Computed values

Q: What does r²SCAN+rVV10 give for C18H10FeN6Pd (Pnnm)?
A: The computed energy band gap is 2.09 eV.

Q: What does DFT-r2SCAN give for hafnium selenide (HfSe) (P-6m2, no. 187)?
A: The computed energy band gap is 0.00 eV.

Q: What does r²SCAN+rVV10 give for Pa2N3Cl (C2/m)?
A: The computed energy band gap is 2.22 eV.

Task: estimate the DFT-HSE06 result for a random alloy of Mg0.5Zn0.5Se (P63mc).
Answer: computed energy band gap 3.01 eV

Q: What does DFT-HSE06 give for a random solid solution of Y₀.₈₇₅Lu₀.₁₂₅VO₃ (Pnma, no. 62)?
A: The computed energy band gap is 2.41 eV.

Task: estimate the DFT-HSE06 result for a random solid solution of CdSe₀.₇₄₃Te₀.₂₅₇ (F-43m, no. 216).
Answer: computed energy band gap 1.43 eV

Task: estimate the DFT-HSE06 result for a random alloy of Sc0.125Bi0.875VO4 (I41/amd).
Answer: computed energy band gap 3.85 eV

Q: What does DFT-r2SCAN give for BaTi4(PO4)6 (R-3)?
A: The computed energy band gap is 3.35 eV.